Calculated properties

Formula	Symmetry	Method	min. optical phonon freq. at Γ (imag. as negative) [cm^-1]
BaSrRhGe	#160	PET-MAD-S 1.6 (machine-learned potential)	63.59